First-principles data

AlZn₂AgSe₄ (space group I4̄2m, #121) | PBEsol+D3(BJ) | direction-averaged hole mass mh (harmonic mean) 0.268 m0
MgK₂GeSe₄ (space group I4̄2m, #121) | TM (remark: doubtful) | direction-averaged hole mass mh (harmonic mean) 1.280 m0
Mg2CdZnSe4 (space group P3m1) | DFT-PBEsol | direction-averaged hole mass mh (harmonic mean) 0.377 m0 | G_VRH 16.60 GPa | modulus of elasticity (Hill average) 44.97 GPa | elastic modulus C11 74.62 GPa | elastic modulus C12 42.30 GPa
CuAlSeS (space group Cc) | DFT-r2SCAN | direction-averaged hole mass mh (harmonic mean) 0.607 m0 | G_VRH 34.67 GPa | modulus of elasticity (Hill average) 90.78 GPa | Poisson's ratio νH in the Hill approximation 0.309 | longitudinal acoustic velocity (polycrystalline average) 5.461 km s⁻¹ | S-wave velocity of the polycrystalline material 2.870 km s⁻¹